zinc-blende InSb in F-43m by PET-OMat-S (machine-learned potential) → bulk elastic modulus 37 GPa [experiment: bulk modulus 47.4 GPa (zincblende)]